| formula | symmetry | functional | result |
|---|---|---|---|
| BiSc3Te2 | Immm, orthorhombic | r²SCAN, quasi-harmonic to first order | mean linear thermal expansion at 300 K by r2SCAN 14.3 10⁻⁶/K; mean linear thermal expansion from 300 to 1000 K by r2SCAN 15.0 10⁻⁶/K; mean Grüneisen parameter at 300 K by r2SCAN 1.751; thermal pressure coefficient at 300 K by r2SCAN 2.72 MPa/K |
| Ti2MoCu | P4/mmm, tetragonal | r²SCAN, quasi-harmonic to first order | mean linear thermal expansion at 300 K by r2SCAN 9.0 10⁻⁶/K; mean linear thermal expansion from 300 to 1000 K by r2SCAN 9.6 10⁻⁶/K; mean Grüneisen parameter at 300 K by r2SCAN 1.53; thermal pressure coefficient at 300 K by r2SCAN 4.04 MPa/K |
| CaRu2C2 | Fddd, orthorhombic | r²SCAN, quasi-harmonic to first order | mean linear thermal expansion at 300 K by r2SCAN 5.71 10⁻⁶/K; mean linear thermal expansion from 300 to 1000 K by r2SCAN 6.7 10⁻⁶/K; mean Grüneisen parameter at 300 K by r2SCAN 1.38; thermal pressure coefficient at 300 K by r2SCAN 3.42 MPa/K |
| Cs2Li2GeO4 | P-1 | r²SCAN, quasi-harmonic to first order | mean linear thermal expansion at 300 K by r2SCAN 18.7 10⁻⁶/K; mean Grüneisen parameter at 300 K by r2SCAN 0.97; thermal pressure coefficient at 300 K by r2SCAN 1.90 MPa/K; thermal expansion along a at 300 K by r2SCAN 23.1 10⁻⁶/K; thermal expansion along b at 300 K by r2SCAN 27.3 10⁻⁶/K; thermal expansion along c at 300 K by r2SCAN 5.8 10⁻⁶/K |
| Hf4NbN5 | I4/m, tetragonal | r²SCAN, quasi-harmonic to first order | mean linear thermal expansion at 300 K by r2SCAN 6.8 10⁻⁶/K; mean linear thermal expansion from 300 to 1000 K by r2SCAN 7.9 10⁻⁶/K; mean Grüneisen parameter at 300 K by r2SCAN 1.98; thermal pressure coefficient at 300 K by r2SCAN 5.71 MPa/K |
| PuB2C | R-3m, rhombohedral | r²SCAN, quasi-harmonic to first order | mean linear thermal expansion at 300 K by r2SCAN 6.0 10⁻⁶/K; mean linear thermal expansion from 300 to 1000 K by r2SCAN 7.6 10⁻⁶/K; mean Grüneisen parameter at 300 K by r2SCAN 1.10; thermal pressure coefficient at 300 K by r2SCAN 2.68 MPa/K |
| PbGa2O4 | Ama2 | r²SCAN, quasi-harmonic to first order | mean linear thermal expansion at 300 K by r2SCAN 6.1 10⁻⁶/K; mean linear thermal expansion from 300 to 1000 K by r2SCAN 7.3 10⁻⁶/K; mean Grüneisen parameter at 300 K by r2SCAN 0.56; thermal pressure coefficient at 300 K by r2SCAN 1.20 MPa/K |
| ScMg2Al | P4mm, tetragonal | r²SCAN, quasi-harmonic to first order | mean linear thermal expansion at 300 K by r2SCAN 17.4 10⁻⁶/K; mean linear thermal expansion from 300 to 1000 K by r2SCAN 18.5 10⁻⁶/K; mean Grüneisen parameter at 300 K by r2SCAN 1.461; thermal pressure coefficient at 300 K by r2SCAN 2.68 MPa/K |